DFT results

Task: estimate the v2-sregTM result for trigonal MgLaPd₂Ge₂ (space group P-3m1).
Answer: near-Fermi-level density of states (DOS, window half-width ≈ 0.2 eV) 0.533 states/eV per atom

Task: estimate the mBEEF result for tetragonal TaRh₂Al (100) (space group I4/mmm) (4.0 Å film).
Answer: near-Fermi-level density of states (DOS, window half-width ≈ 0.2 eV) 1.152 states/eV per atom

Q: What does DFT (PBEsol) give for a (10-10) film of ZrAuIn (about 12 Å thick (on the ordered crystal's own axes))?
A: The near-Fermi-level density of states (DOS, window half-width ≈ 0.2 eV) is 0.824 states/eV per atom.

Q: What does r2SCAN meta-GGA give for the (110) surface of Mg2NiAg (space group P4/mmm) (19.5 Å film)?
A: The near-Fermi-level density of states (DOS, window half-width ≈ 0.2 eV) is 0.438 states/eV per atom.